DFT results

At the PBEsol on HSE06 geometries level, the antimony–indium complex (Sb_Sn–In_Sn) in rutile tin dioxide (charge +1, spin 1/2, about Cs symmetry, nucleus: In with 6 O at 2.10 to 2.28 Å, part of the defect, 2.28 Å from the atom with the most spin) shows a quadrupolar coupling constant C_Q of ¹¹⁵In of 181 MHz and a ∫(ρ↑ − ρ↓) dV over the atom's Voronoi cell of -0.004 electrons.

At the rev-vdW-DF2 level, the band of the antisymmetric C-H stretch of CH3 bonded to Si (2 modes per cell) at the reacting site after the step SiMe3(NMe2) → SiMe3* + NMe2* on bare Mo(110) surface (1.1 nm² supercell) (remark: such values missed their lab check in r2SCAN+rVV10; the product may have lower forms) shows an intensity-weighted centroid of the harmonic frequencies of 2998 1/cm.

At the optB88-vdW//rev-vdW-DF2 level, H2* dissociation to 2 H* on Cp/Ir(211) at 2.2 Cp/nm² (1.82 nm² surface supercell) (remark: the same calculation in rev-vdW-DF2 missed its lab check on clean surfaces' barriers; the saddle is mainly another motion than the bond's breaking; the clean surface's value is doubtful; the clean surface's cell may differ in width) shows a change in apparent activation energy relative to the clean surface, both measured from the gas phase of -0.09 eV.

At the LAK on r²SCAN geometries level, a Zn atom (neighbours O at 1.97, 2.02 and 2.12 Å; H at 1.61 Å; nearest metal Ga at 2.86 Å; 1.61 Å from the defect) at an O vacancy holding two H (charge 0; as two H on metals; the missing O was bonded to 1 Ga and 3 Zn; nearest metals Zn at 1.7 Å, Zn at 2.0 Å, Ga at 2.3 Å, Zn at 2.9 Å and Ga at 3.2 Å) in non-crystalline In–Ga–Zn oxide with [In]:[Ga]:[Zn] = 1:3:2 (remark: such values missed their lab check; a learned potential made the glass; the sign means little, as η is near 1) shows a ⁶⁷Zn C_Q of -22.2 MHz and a quadrupole asymmetry parameter η of 0.97.

At the ωB97M-V//r²SCAN+rVV10 level, the ligand transfer F* + HI → I* + HF, which hands I to a top In atom (originally bonded to 6 F) on InF3(01-12) (1.17 nm² cell) (remark: not checked against measurements) shows an energy of the deepest minimum found relative to the separated reactants of -1.65 eV and a reaction energy from the most stable bound state found to the separated products of 1.05 eV.

According to r2SCAN, an O atom (bonded to 1 In, 2 Ga and 1 Zn; 3.33 Å from the defect) at interstitial H (charge -1; as H on metal; nearest metals Zn at 1.7 Å, Zn at 1.9 Å, In at 2.3 Å, Ga at 2.4 Å and Zn at 3.1 Å) in non-crystalline In–Ga–Zn oxide with [In]:[Ga]:[Zn] = 5:1:3 (remark: not checked against measurements; a learned potential made the glass; usually not the lowest form at this charge; without the cell's charged background, about 0.2 eV higher per unit of positive charge; with the core hole its sign may differ) has an initial-state oxygen 1s core-electron binding energy minus its mean value in the film without defects of 0.02 eV and a change in the atom's initial-state O 1s binding energy on introducing the defect of 0.54 eV.

According to transition-state theory with Eckart tunneling on r²SCAN-D4//ωB97X-D3(BJ), the gas-phase protolysis Pt(CH3O)(CH3)(cod) + CH3OH → Pt(CH3O)2(cod) + CH4 (cod: 1,5-cyclooctadiene) (remark: the same calculation in ωB97M-V missed its lab check on rates) has a log₁₀[k_∞(100 °C)/(cm³ molec⁻¹ s⁻¹)] of -34.3, a log₁₀[k_∞(200 °C)/(cm³ molec⁻¹ s⁻¹)] of -30.4, a log₁₀[k_∞(300 °C)/(cm³ molec⁻¹ s⁻¹)] of -27.8 and a log₁₀[k_∞(400 °C)/(cm³ molec⁻¹ s⁻¹)] of -25.9.

According to rev-vdW-DF2, a single Ti atom adsorbed on monolayer MoTe2 (remark: the same calculation in r2SCAN+rVV10 missed its lab check on barriers; a closer site of lower spin may have been missed) has a minimum activation energy for surface diffusion by hopping of 0.459 eV.

According to RPBE//rev-vdW-DF2, CH3CHCHC(CH3)O(ads) → CH3CCHC(CH3)O(ads) + H(ads) on Al/Cu-terminated η2-CuAl(001) in the b < c < a axis setting has an E_a from the adsorbed reactant of 1.33 eV and an E_TS − E(gas-phase reactant) of -0.26 eV.

According to r2SCAN, a free-standing 4.03 nm thick (110) film of OsAl in Pm-3m (19 atomic layers, 300 K, current along [1-10]) (remark: not checked against measurements) has a width-normalised Sharvin conductance G_Sh/W of 48.0 G₀/nm, a ballistic conductance per unit area of 0.923 ×10¹⁵ S/m², a ballistic conductance per unit area normalised by its bulk value of 0.680 and a relative conductivity σ/σ_bulk (constant-τ approximation, same τ for both) of 0.549.

According to optB86b-vdW on r²SCAN geometries, Ni migration by the vacancy mechanism in V2AlC in P63/mmc (on Al's site, paired with a vacancy of Al) (remark: the same calculation in r2SCAN missed its lab check; diffusion in real samples may be far faster) has an activation energy of diffusion with equilibrium vacancies, referenced to bulk Al of 3.77 eV.

According to RPBE on rescaled r²SCAN geometries, a free-standing 1.06 nm diameter [0001] nanowire of Ni2Al3 in P-3m1 (32 atoms per repeat, as Al19Ni13) (remark: this method missed its lab check on elements' work functions) has a work function of 4.42 eV.

According to TASK on r²SCAN geometries, SiC (polytype 4H, P63mc) with 3.8×10²⁰ cm⁻³ of In impurities at 0.781% occupancy of the C sublattice (periodically repeated neutral dopants, h site coordinated by 4 Si, r2SCAN lattice constants of the pristine host, site symmetry 3m, no SOC) (remark: not checked against measurements; another form is close in energy, and other methods may prefer it) has a total spin moment per impurity of 1 μB, a spin magnetic moment at the In site of 0.27 μB and a spin moment on the atoms adjacent to In of 0.19 μB.

At the PBE0-D3(BJ)//ωB97X-D3(BJ) level, the gas-phase oxidative-addition pathway from Ru(PF3)4 + CH4 to RuH(CH3)(PF3)4 (remark: the same calculation in ωB97M-V missed its lab check on activation energies) shows an enthalpic barrier at 298 K from infinitely separated reactants along the singlet reaction path of 14.9 kJ/mol.

At the r²SCAN+rVV10 on r²SCAN geometries level, an extra Li atom in amorphous HfSiO4 (charge +1, mean over cells) (remark: not checked against measurements; a learned potential made the glass) shows an E_m for migration 10 Å away from the lowest-energy site of 1.01 eV.

At the rev-vdW-DF2//r²SCAN+rVV10 level, SiMe4 adsorbed on bare β-Si3N4(0001) (coverage 0.67 per nm², reacted: split into SiC4H9 (on Si) and 3 × H (on N), 3 C-H bonds opened) (remark: not checked against measurements; the surface is metastable, as it has a lower form; other products may be lower) shows a reactive adsorption energy E_ads vs. gas-phase adsorbate (more negative = stronger binding) of -7.15 eV.

At the PBEsol on r²SCAN geometries level, vacancy-assisted chromium migration in hafnium carbide (HfC) in Fm-3m (on the Hf sublattice, in a pair with one Hf vacancy) (remark: the same calculation in r2SCAN missed its lab check; a lower path may be missing) shows an activation energy for diffusion with a frozen-in vacancy concentration of 3.77 eV.

At the r²SCAN+rVV10 level, WZ Al0.67Sc0.33N(0001) between (0001)-oriented ruthenium plates with no voltage across them (8 cation planes thick, ordered alloy with zigzag chains of the rarer cation, hcp Ru strained to fit the film, abrupt single-domain model, with 1/3 N removed for each outermost cation at its top interface, polarized away from the top interface) (remark: not checked against measurements) shows an out-of-plane electric field in the film (negative when opposite to the polarization) of 2.4 MV/cm.

At the DD-PBE0 on HSE06 geometries level, an iridium interstitial defect in α-gallium nitride (charge +2, spin 1/2, about Cs symmetry, nucleus: Ga with 3 N at 1.86 to 2.08 Å and 1 Ir at 2.33 Å, 2.33 Å from the atom with the most spin, mean of 2 alike) (remark: this charge is never the stable one; the isotropic part lacks core polarization) shows a Fermi contact term for ⁶⁹Ga of -13.7 MHz and a ⁶⁹Ga anisotropic hyperfine parameter b (A∥ = a + 2b) of 1.97 MHz.

According to HSE06, a Ge vacancy near the GeO2/Ge(001) interface (0.1 Å into the amorphous GeO2 from interface 2, at a site bonded to 1 Ge + 3 O, Fermi level at the VBM of Ge, against Ge) (remark: one site in one model; includes a wider rearrangement of the stack; not checked against measurements) has a ΔH_f (q = 0) of 0.37 eV.

At the HSE06 on r²SCAN geometries level, an O atom (bonded to 3 Ga; to 2 Ga and 1 Zn without the defect; 3.62 Å from the defect) at an O vacancy (charge +2; the missing O was bonded to 2 Ga and 1 Zn; nearest metals Zn at 1.7 Å, Ga at 2.2 Å, Ga at 2.6 Å, Ga at 3.1 Å and Zn at 3.1 Å) in amorphous ternary oxide containing gallium and zinc in a mole ratio of 2 to 1 (remark: such values missed their lab check; a learned potential made the glass; includes a lasting rearrangement of the glass) shows a ¹⁷O quadrupolar coupling constant C_Q of 5.73 MHz.

At the DD-PBE0 on HSE06 geometries level, a cobalt dopant on a silicon site in sinoite (disilicon dinitride oxide) (charge -1, spin 2, about C1 symmetry, nucleus: Si with 1 O at 1.63 Å and 3 N at 1.68 to 1.74 Å, 3.06 Å from the atom with the most spin) (remark: the isotropic part lacks core polarization) shows a ²⁹Si isotropic hyperfine coupling constant of -1.98 MHz and an axial spin-dipolar term b of the ²⁹Si A-tensor (A∥ = a_iso + 2b) of -0.57 MHz.

According to transition-state theory on RPBE//r²SCAN+rVV10, the reaction O-Si(SiCl3)Cl2* + NH3 → O-SiCl2(NH2)* + SiHCl3 (co-reactant's ligand exchange; following O-H* + Si2Cl6 → O-Si(SiCl3)Cl2* + HCl; the grafted Si is bonded to one O of the surface; SiCl3 = trichlorosilyl) on α-cristobalite SiO2(101) surface with 4.9 single silanol groups/nm² (1.63 nm² surface cell) (remark: r2SCAN+rVV10 missed its lab check on barriers) has a base-10 logarithm of the forward reaction rate (s⁻¹ per vacant site) for the gaseous reactant at 1 Torr and 100 °C of -13.1, a base-10 logarithm of the forward reaction rate (s⁻¹ per vacant site) for the gaseous reactant at 1 Torr and 200 °C of -10.1, a base-10 logarithm of the forward reaction rate (s⁻¹ per vacant site) for the gaseous reactant at 1 Torr and 300 °C of -8.1 and a base-10 logarithm of the forward reaction rate (s⁻¹ per vacant site) for the gaseous reactant at 1 Torr and 400 °C of -6.7.

At the optB88-vdW//rev-vdW-DF2 level, the reaction SiH2Cl2* → SiH2Cl* + Cl* on Si-terminated NiSi2(111) precovered with 15.6 Ni per nm² (1.15 nm² cell) (remark: the same calculation in rev-vdW-DF2 missed its lab check on clean surfaces' barriers; it binds differently on the clean surface) shows a change in apparent activation energy relative to the clean surface, both measured from the gas phase of -1.50 eV.

At the optB88-vdW//rev-vdW-DF2 level, the reaction 9 Cu(P(CH3)3)(acac)(g) + 9 [Al(CH3)2Cl]2(g) → Cu9Al4(s) + 9 Al(acac)Cl2(g) + 5 Al(CH3)3(g) + 9 P(CH3)3(g) + 21 CH3(g) (acac: acetylacetonate) (remark: this method missed its lab check, putting depositions too far uphill) shows a reaction energy (electronic) of 27.05 eV, a Gibbs free energy of reaction at 200 °C and 1 bar partial pressure of each gas of 7.24 eV, a Gibbs free energy of reaction at 300 °C and 1 bar partial pressure of each gas of 3.68 eV and a Gibbs free energy of reaction at 400 °C and 1 bar partial pressure of each gas of 0.19 eV.

At the HSE06 ΔSCF level, an O atom (bonded to 3 Hf at 2.02 to 2.29 Å; 2.5 Å from the defect's centre; 4.5 Å into the amorphous HfO2 from the SiO2/HfO2 interface nearest the channel's lower face) at an O vacancy (charge 0; 4.8 Å into the amorphous HfO2 from the SiO2/HfO2 interface nearest the channel's upper face) in a stack of HfO2/SiO2/Si(110) (remark: atoms' shifts narrowly missed their lab check; one small model of the interface; includes this model's interface dipole) shows an O 1s core-level shift relative to the mean binding energy inside the defect-free amorphous SiO2 on the channel's upper face of -1.59 eV.

At the HSE06 level, substitutional Mg on an Hf site near the amorphous HfO2/amorphous InGaZn4O7 interface (at a depth of 0.7 Å in amorphous HfO2 from interface 1, 5-fold coordinated by O) (remark: one site in one model) shows a net magnetic moment (spin only) in charge state -1 of 1 μB, a nearest-neighbour distance of the Mg atom (Mg–O), q = -1 of 1.954 Å, an IAO-based partial atomic charge on Mg at total charge -1 of 1.61 e and a maximum Hirshfeld spin moment on a single atom (O), charge state -1 of 0.49 μB.

At the PBEsol on r²SCAN+rVV10 geometries level, a Pca2_1 ZrO2 (100) slab in vacuum (6 cation layers) (1×2 surface supercell, polar axis c, bare, 1 Sn on the Zr sublattice per 51 Å² cell, dopants in the outermost cation layer) (remark: the same calculation in r2SCAN+rVV10 missed its lab check; the doped film is only metastable; the doped film is only metastable with the dopants in the middle) shows a segregation energy from the film's middle (negative if favorable) of -0.324 eV per Sn.

According to HSE06 on r²SCAN geometries, an O atom (bonded to 1 In and 2 Ga at 1.86 to 2.19 Å) in amorphous In-Ga-Zn oxide (In:Ga:Zn = 1:2:1) (defect-free, quenched sample 8) (remark: such values missed their lab check; a learned potential made the glass) has a ¹⁷O quadrupolar coupling constant C_Q of 5.50 MHz.

According to optB88-vdW//rev-vdW-DF2, IrF6 adsorbed on Si-terminated IrSi(011) (axes b < a < c) precovered with 7.6 CH3 per nm² (1.57 nm² cell) (remark: the same calculation in rev-vdW-DF2 missed its lab check on clean surfaces; the layer rearranges into a higher form than its reference, and a lower one may exist; it may split as it lands) has a change in E_ads with respect to the pristine surface (positive = less strongly bound) of 1.44 eV.

According to r2SCAN, P trapped at a vacancy of Ni in Ni3Al in Pm-3m (P next to 8 Ni and 4 Al, including the vacancy's formation, P taken from P2 gas, removed Ni referred to the pure element) (remark: not checked against measurements; run without spin, though r2SCAN would give the crystal moments) has a dissolution energy neglecting zero-point vibrations of -2.05 eV and a heat of solution with zero-point correction of -2.03 eV.

According to HSE06, the vacancy–carbon complex (V_B–C_B) in boron nitride (BN) in F-43m (charge 0, spin 1, about Cs symmetry, nucleus: N with 3 B at 1.51 to 1.52 Å, with the most spin) has a ¹⁴N isotropic hyperfine coupling constant of 25.5 MHz, a dipolar hyperfine coupling T of ¹⁴N (A∥ = A_iso + 2T) of 14.6 MHz, a ¹⁴N quadrupole coupling constant e²qQ/h of 1.66 MHz, a η of 0.08, a ∫(ρ↑ − ρ↓) dV over the atom's Voronoi cell of 0.546 electrons and a PAW-sphere s spin population of the atom of 0.025 electrons.